HfZr2SiO8 (Pmm2) | GW (G₀W₀@PBEsol) | calculated band gap 2.91 eV
InScN₂ (C2/m), +3% biaxial strain in the (001) plane | PBEsol | calculated band gap 0.98 eV
Sn₂Ge₂SeTe₃ (Cm), -0.75% uniaxial strain along [001] | GLLB-SC | calculated band gap 0.50 eV
HgBaTe₂ (R3̄m) | GW (G₀W₀@PBEsol) | calculated band gap 0.67 eV